Task: estimate the HSE result for V_O-Nb_Zr in monoclinic ZrO2 (space group P2_1/c) (charge -1, spin 1, on the O site with 4 Zr at a mean 2.21 Å, about C1 symmetry, nucleus: Nb with 6 O at 2.12 to 2.27 Å, part of the defect and with the most spin) (remark: not checked against measurements).
Answer: ⁹³Nb quadrupolar coupling constant (C_Q) -27.8 MHz and quadrupole asymmetry parameter 0.87

Q: What does PBEsol on HSE06 geometries give for Nb_Hf-La_Hf in m-HfO2 (charge +2, spin 1, about C1 symmetry, nucleus: Nb with 7 O at 1.87 to 2.27 Å, part of the defect, 7.77 Å from the atom with the most spin) (remark: not checked against measurements; the sign means little, as η is near 1)?
A: The ⁹³Nb quadrupolar coupling constant (C_Q) is 73.6 MHz.

Task: estimate the PBEsol on HSE06 geometries result for Nb on Ga's site in β-Ga2O3 (space group C2/m) (charge +1, spin 1/2, on the Ga site with 6 O at a mean 2.00 Å, about Cs symmetry, nucleus: Nb with 6 O at 1.97 to 2.14 Å, part of the defect and with the most spin) (remark: not checked against measurements).
Answer: ⁹³Nb quadrupolar coupling constant (C_Q) 45.4 MHz